Computed values

monoclinic BaFe2(P2O7)2 [C2/c]
functional: r²SCAN+U
distance between the nearest phosphorus and oxygen atoms: 1.51 Å
distance between the nearest iron and oxygen atoms: 1.96 Å
distance between the nearest barium and oxygen atoms: 2.79 Å

monoclinic NaMn(SO4)2 [C2/m]
functional: r²SCAN+U
distance between the nearest sulfur and oxygen atoms: 1.44 Å
distance between the nearest manganese and oxygen atoms: 1.88 Å
distance between the nearest sodium and oxygen atoms: 2.36 Å

monoclinic K3YAc2Te6 [C2/m]
functional: r²SCAN+rVV10
distance between the nearest yttrium and tellurium atoms: 3.14 Å
distance between the nearest actinium and tellurium atoms: 3.32 Å
distance between the nearest potassium and tellurium atoms: 3.48 Å

HfTaRu2 [Fm-3m]
functional: r²SCAN
distance between the nearest hafnium and ruthenium atoms: 2.76 Å
distance between the nearest tantalum and ruthenium atoms: 2.76 Å

tetragonal Na2GdTbO4 [I-4m2]
functional: r²SCAN
distance between the nearest terbium and oxygen atoms: 2.29 Å
distance between the nearest gadolinium and oxygen atoms: 2.33 Å
distance between the nearest sodium and oxygen atoms: 2.33 Å

trigonal KLiWBr6 [P-31c]
functional: r²SCAN+U+rVV10
distance between the nearest tungsten and bromine atoms: 2.56 Å
distance between the nearest lithium and bromine atoms: 2.71 Å
distance between the nearest potassium and bromine atoms: 3.20 Å

triclinic C16H24N6O10 [P-1]
functional: r²SCAN+rVV10
distance between the nearest hydrogen and oxygen atoms: 0.98 Å
distance between the nearest hydrogen and nitrogen atoms: 1.01 Å
distance between the nearest carbon and hydrogen atoms: 1.08 Å
distance between the nearest oxygen and nitrogen atoms: 1.23 Å
distance between the nearest carbon and oxygen atoms: 1.26 Å
distance between the nearest carbon and nitrogen atoms: 1.36 Å

SrCuUS4 [P21/m]
functional: r²SCAN
distance between the nearest copper and sulfur atoms: 2.24 Å
distance between the nearest uranium and sulfur atoms: 2.69 Å
distance between the nearest strontium and sulfur atoms: 2.94 Å

trigonal TlMgAsI6 [P312]
functional: r²SCAN+rVV10
distance between the nearest arsenic and iodine atoms: 2.87 Å
distance between the nearest magnesium and iodine atoms: 2.91 Å
distance between the nearest thallium and iodine atoms: 3.40 Å

Sc4CoPd2 [R-3m]
functional: r²SCAN
distance between the nearest scandium and palladium atoms: 2.74 Å
distance between the nearest scandium and cobalt atoms: 2.76 Å

orthorhombic Sc2MgNb [Cmmm]
functional: r²SCAN
distance between the nearest scandium and niobium atoms: 2.98 Å
minimum Mg–Mg interatomic distance: 3.03 Å

Sc2Pd9Pt [P4/mmm]
functional: r²SCAN
minimum Pd–Pd interatomic distance: 2.78 Å
distance between the nearest palladium and platinum atoms: 2.78 Å
distance between the nearest scandium and palladium atoms: 2.78 Å